DFT results

DFT (r2SCAN) gives an O atom (bonded to 2 In, 1 Ga and 1 Zn; 3.47 Å from the defect) at an O vacancy holding one H (charge -1; as H on metal; the missing O was bonded to 2 In and 1 Zn; nearest metals Zn at 1.7 Å, In at 1.7 Å, In at 2.3 Å, Zn at 3.2 Å and In at 3.3 Å) in low-density a-InGaZnO4 (ρ = 5.53 g/cm³) (remark: such values missed their lab check; a learned potential made the glass; metals trap two of the electrons, and in HSE06 such forms are almost never as stable as charge +1) a quadrupole coupling C_Q of ¹⁷O of -3.11 MHz and a field-gradient asymmetry η of 0.84.

DFT (r2SCAN) gives an O atom (bonded to 2 In and 1 Zn; 2.92 Å from the defect) at an O vacancy holding one H (charge +1; as H on metal; the missing O was bonded to 3 In and 1 Ga; nearest metals Ga at 2.1 Å, In at 2.2 Å, In at 2.3 Å, In at 2.6 Å and Zn at 3.6 Å) in a-In–Ga–Zn–O with cation ratio In:Ga:Zn = 3:2:1 (remark: such values missed their lab check; a learned potential made the glass) a quadrupole coupling C_Q of ¹⁷O of 5.71 MHz and a field-gradient asymmetry η of 0.61.

r²SCAN with semicore states predicts that an O atom (bonded to 3 In and 1 Ga at 1.87 to 2.21 Å) in amorphous indium gallium oxide with an atomic In:Ga ratio of 3:1 (non-defective cell, melt-quench realization 4) (remark: such values missed their lab check; a learned potential made the glass; the sign means little, as η is near 1) has a quadrupole coupling C_Q of ¹⁷O of -2.68 MHz.

LAK on r²SCAN geometries gives an O atom (neighbours Ga at 1.84 Å (which has 4 O), In at 2.03 Å (5 O), Zn at 2.13 Å (5 O); 2.58 Å from the defect) at interstitial H (charge -1; as H on metal; nearest metals Zn at 1.7 Å, In at 1.8 Å, Ga at 2.8 Å, In at 3.2 Å and Zn at 3.2 Å) in amorphous In-Ga-Zn oxide (In:Ga:Zn = 1:3:2) (remark: such values missed their lab check; a learned potential made the glass; the structure isn't a minimum in HSE06; usually not the lowest form at this charge) a quadrupole coupling C_Q of ¹⁷O of 2.48 MHz and a field-gradient asymmetry η of 0.80.

HSE06 on r²SCAN geometries gives an O atom (bonded to 3 In at 2.08 to 2.22 Å) in amorphous form of In2O3 (non-defective cell, melt-quench realization 3) (remark: such values missed their lab check; a learned potential made the glass) a quadrupole coupling C_Q of ¹⁷O of 5.66 MHz.

HSE06 on r²SCAN geometries gives an O atom (bonded to 1 In and 3 Zn; 2.88 Å from the defect) at interstitial H (charge -1; as H on metal; nearest metals Zn at 1.6 Å, Zn at 1.7 Å, Zn at 2.6 Å, Zn at 2.6 Å and Zn at 2.8 Å) in amorphous indium zinc oxide with an atomic In:Zn ratio of 1:3 (remark: such values missed their lab check; a learned potential made the glass; usually not the lowest form at this charge; includes a lasting rearrangement of the glass) a quadrupole coupling C_Q of ¹⁷O of 1.40 MHz.

HSE06 on r²SCAN geometries gives an O atom (bonded to 1 In, 1 Ga and 1 Zn at 1.90 to 2.05 Å) in amorphous In-Ga-Zn oxide (In:Ga:Zn = 2:1:1) (defect-free, quenched sample 3) (remark: such values missed their lab check; a learned potential made the glass) a quadrupole coupling C_Q of ¹⁷O of 5.94 MHz.

DFT (r2SCAN) gives an O atom (bonded to 3 In and 1 Zn at 2.06 to 2.36 Å) in a-In–Ga–Zn–O with cation ratio In:Ga:Zn = 10:1:1 (non-defective cell, melt-quench realization 3) (remark: such values missed their lab check; a learned potential made the glass) a quadrupole coupling C_Q of ¹⁷O of -2.39 MHz and a field-gradient asymmetry η of 0.65.

LAK on r²SCAN geometries gives an O atom (bonded to 2 Ga and 1 Zn; 3.13 Å from the defect) at interstitial H (charge -1; as a hydroxyl; nearest metals Ga at 2.5 Å, Ga at 2.6 Å, Ga at 2.6 Å, Ga at 2.7 Å and Ga at 2.8 Å) in amorphous gallium zinc oxide with an atomic Ga:Zn ratio of 5:1 (remark: such values missed their lab check; a learned potential made the glass; metals trap two of the electrons, and in HSE06 such forms are almost never as stable as charge +1) a quadrupole coupling C_Q of ¹⁷O of 4.79 MHz.

LAK on r²SCAN geometries predicts that an O atom (bonded to 2 Ga and 1 Zn at 1.88 to 1.92 Å) in a-In–Ga–Zn–O with cation ratio In:Ga:Zn = 4:1:1 (non-defective cell, melt-quench realization 3) (remark: such values missed their lab check; a learned potential made the glass) has a quadrupole coupling C_Q of ¹⁷O of 3.24 MHz.

LAK on r²SCAN geometries predicts that an O atom (bonded to 3 Ga; 3.88 Å from the defect) (the lower in coupling of 2 such) at interstitial H (charge +1; as a hydroxyl; nearest metals In at 2.4 Å, Ga at 2.5 Å, Ga at 2.6 Å, Ga at 2.8 Å and Ga at 3.0 Å) in a-In–Ga–Zn–O with cation ratio In:Ga:Zn = 1:4:1 (remark: such values missed their lab check; a learned potential made the glass) has a quadrupole coupling C_Q of ¹⁷O of 4.60 MHz.

HSE06 on r²SCAN geometries predicts that an O atom (bonded to 3 Zn; to 4 Zn without the defect; 2.97 Å from the defect) at an O vacancy holding one H (charge +1; as H on metal; the missing O was bonded to 1 Ga and 3 Zn; nearest metals Ga at 1.7 Å, Zn at 1.9 Å, Zn at 2.5 Å, Zn at 2.6 Å and Zn at 3.2 Å) in a-In–Ga–Zn–O with cation ratio In:Ga:Zn = 1:1:4 (remark: such values missed their lab check; a learned potential made the glass; includes a lasting rearrangement of the glass) has a quadrupole coupling C_Q of ¹⁷O of 4.30 MHz.